Task: estimate the derived from HSE06, and from a hydrogen-like model (on r2SCAN+rVV10's band mass), and from the study of a defect (r2SCAN+rVV10, against HSE06's band edges) result for the point defect Ga_Sn in CdSnSbP (Cc).
Answer: formation energy of ionised Ga at the valence-band top 0.83 eV